## MgLaPdSi2 (I-4m2), (100) surface, 10.4 Å film
TASK results
density of states within about 0.2 eV of the Fermi energy: 0.315 states/eV per atom

## Au1 Pt2 Sr6 (P-31m), (11-20) slab, 3.7 Å thick film
PET-OMat-S (machine-learned potential) results
surface energy per unit area: 0.5 J/m²

## Co3 Cu6 Ti1 Zr2 (Fmmm)
SevenNet-l3i5 (machine-learned potential) results
ΔEf: -0.2 eV per atom

## Al1 C3 Ga2 Mn3 Sc6 (C2/m)
WC results
density of states within about 0.4 eV of the Fermi energy: 0.466 states/eV per atom

## Al1 Ta1 Ti1, (10-10)-oriented film, t ≈ 8 Å, outermost Al atoms replaced with Cd
DFT (r2SCAN) results
density of states within about 0.2 eV of the Fermi energy: 0.903 states/eV per atom

## Mo6 Ta1 W5 (Immm), neutral vacant tungsten site (Va_{W}) (site 1 of 3), 24-atom supercell, elemental reference states
OFR2 results
remark: doubtful: it includes the strain energy of another functional's geometry
E_form: 3.8 eV

## Co1 Ge2 Hf1 (P4/nmm), (101) slab, 10.4 Å thick film
DFT-PBEsol results
E_vac − EF: 4.8 eV

## Hf4 S1 Se7 (P3m1)
HSE06+D3(BJ) results
calculated largest energy gap near the Fermi level: 1.135 eV
calculated energy of the lowest unoccupied state relative to the highest occupied state: 1.135 eV